DFT results

zinc-blende Si0.5Ge0.5 (F-43m)
functional: r2SCAN+SOC
remark: doubtful: it includes the strain energy of another functional's geometry
relative energy E_rel (reference: Pmma structure): 3.32 meV per atom

LaHfNO2 (Imma)
functional: PBEsol
relative energy E_rel (reference: Pmma structure): -76.59 meV per atom

rock-salt SiC
functional: PBE
remark: doubtful
relative energy E_rel (reference: Pmma structure): -35.61 meV per atom

NbAg (P4/mmm)
functional: PET-OMAD-S (machine-learned potential)
relative energy E_rel (reference: Pmma structure): -56.22 meV per atom